Computed values

Crystal & Space group & Method & Remark & Result \\
\hline
Rb4OSe & P4/mmm & DFT (PBEsol) & without LO-TO splitting & highest zone-center phonon 190 cm⁻¹ \\
In$_{2}$S$_{2}$Te & I4$_{1}$md & r2SCAN meta-GGA & - & lattice constant a 7.625 Å; lattice constant c 11.08 Å; density 4.343 g/cm³; mean distance to the nearest neighbour 2.533 Å; mean distance from Te to its 2 nearest neighbours 2.734 Å \\